Simulation summary

Mn diffusion along the Σ13 (431)[-111] symmetric tilt grain boundary in fcc Cu by RPBE (remark: the same calculation in r2SCAN missed its lab check; may depend on the cell's width) -> diffusion barrier of the Mn interstitial or interstitialcy along [-111] 1.49 eV, diffusion barrier of the Mn interstitial or interstitialcy along [2-57] 1.49 eV